At the DFT (r2SCAN) level, the (100) surface of Ba2HfO4 [I4/mmm] shows a F adsorption energy with the functional used in this calculation of 0.114 eV.